At the r²SCAN level, the L12 Al3Sc(111) / C11b MoSi2(110) junction (stacking from bottom to top, 4:7 coincidence cell, strain ≤ 1.8%, close-packed rows rotated by 10° from one crystal to the next) (remark: an idealized interface) shows an areal net Bader charge density of the lower Al$_3$Sc slab of 6.0 e/nm² and a net Bader charge per area of the upper MoSi$_2$ of -6.0 e/nm².